Calculated properties

r²SCAN gives Ti at the Σ19 (331)[1-10] symmetric tilt grain boundary in fcc Al (areal solute density 1.15 atoms/nm²) (remark: this method missed its lab check) a segregation energy from its most stable site in bulk Al (negative if bound) (most stable site) of -0.08 eV.